Simulation summary

formula & space group & system & theory & remark & ΔE$_f$ [eV] \\
\hline
TiRhCoIn & #119 & neutral rhodium vacancy, pure-element reservoirs, 32-atom supercell & r2SCAN & - & 1.93 \\
Fe6B2Si & Immm & neutral Fe vacancy (3-fold site), 36-atom cell, from the pure elements & TM & doubtful: it includes the strain energy of another functional's geometry & 2.01 \\
Rb$_3$KAg$_2$P$_2$ & #6 & neutral potassium vacancy, pure-element reservoirs, 32-atom supercell & BLYP & doubtful: it includes the strain energy of another functional's geometry & 0.90 \\
Ti3Nb3Si4 & Amm2 & neutral Si vacancy (site 3 of 3), 30-atom cell, from the pure elements & r2SCAN & - & 3.52 \\